DFT results

When hexagonal Mn3Ge [P63/mmc, #194] (ε_biax = +2.4% in the (0001) plane) is calculated with PBEsol+DMFT, the largest screened d-shell local moment in the paramagnetic phase is 3.299 μB and the instantaneous d-shell moment (maximum over sites) is 3.517 μB. When TiGaSi [Cmcm, #63] (+2.4% biaxial (001) strain at constant perpendicular cell length) is calculated with PBEsol+DMFT, the largest screened d-shell local moment in the paramagnetic phase is 0.147 μB, the instantaneous d-shell moment (maximum over sites) is 1.637 μB and the effective mass enhancement is 1.135. We ran PBEsol+DMFT on IrRhZnGa [F-43m, #216] and found that its largest screened d-shell local moment in the paramagnetic phase is 0.042 μB, its instantaneous d-shell moment (maximum over sites) is 1.129 μB and its effective mass enhancement is 1.050. When AuNiO2 [R-3m, #166] is calculated with PBEsol+DMFT, the largest screened d-shell local moment in the paramagnetic phase is 1.609 μB, the instantaneous d-shell moment (maximum over sites) is 1.755 μB and the effective mass enhancement is 3.624. When Cu2MnGeSe4 [I-42m] is calculated with PBEsol+DMFT, the largest screened d-shell local moment in the paramagnetic phase is 4.474 μB and the instantaneous d-shell moment (maximum over sites) is 4.519 μB. We ran PBEsol+DMFT on ordered Zr0.5Hf0.5V2 [F-43m, #216] and found that its largest screened d-shell local moment in the paramagnetic phase is 0.472 μB, its instantaneous d-shell moment (maximum over sites) is 1.965 μB and its effective mass enhancement is 1.308. We ran PBEsol+DMFT on TaRuFe4 [F-43m, #216] and found that its largest screened d-shell local moment in the paramagnetic phase is 0.948 μB, its instantaneous d-shell moment (maximum over sites) is 1.990 μB and its effective mass enhancement is 2.242. When PdSnSe2 [R-3m] is calculated with PBEsol+DMFT, the largest screened d-shell local moment in the paramagnetic phase is 0.098 μB, the instantaneous d-shell moment (maximum over sites) is 0.848 μB and the effective mass enhancement is 1.105. We ran PBEsol+DMFT on ThCr2Si2-type SrCo2Si2 [I4/mmm] and found that its largest screened d-shell local moment in the paramagnetic phase is 0.105 μB, its instantaneous d-shell moment (maximum over sites) is 1.353 μB and its effective mass enhancement is 1.206. When MoIrNiZn [I-4m2] is calculated with PBEsol+DMFT, the largest screened d-shell local moment in the paramagnetic phase is 0.248 μB, the instantaneous d-shell moment (maximum over sites) is 1.761 μB and the effective mass enhancement is 1.317. When La2Co2AlSi [P4mm, #99] is calculated with PBEsol+DMFT, the largest screened d-shell local moment in the paramagnetic phase is 0.173 μB, the instantaneous d-shell moment (maximum over sites) is 1.411 μB and the effective mass enhancement is 1.193. We ran PBEsol+DMFT on HfVS2Te2 [P-3m1] and found that its largest screened d-shell local moment in the paramagnetic phase is 1.813 μB, its instantaneous d-shell moment (maximum over sites) is 2.313 μB and its effective mass enhancement is 3.102. We ran PBEsol+DMFT on ReRh2 [Cmcm, #63] and found that its largest screened d-shell local moment in the paramagnetic phase is 0.062 μB, its instantaneous d-shell moment (maximum over sites) is 1.288 μB and its effective mass enhancement is 1.099. When ordered Zr0.5Ti0.5Se1.5Te0.5 [P3m1, #156] is calculated with PBEsol+DMFT, the largest screened d-shell local moment in the paramagnetic phase is 0.071 μB, the instantaneous d-shell moment (maximum over sites) is 1.498 μB and the effective mass enhancement is 1.097. We ran PBEsol+DMFT on Ni6SiGa [P4/mmm] and found that its largest screened d-shell local moment in the paramagnetic phase is 0.139 μB, its instantaneous d-shell moment (maximum over sites) is 1.012 μB and its effective mass enhancement is 1.566. When MgTi2Pt3 [P4/mmm, #123] is calculated with PBEsol+DMFT, the largest screened d-shell local moment in the paramagnetic phase is 0.280 μB, the instantaneous d-shell moment (maximum over sites) is 1.616 μB and the effective mass enhancement is 1.266.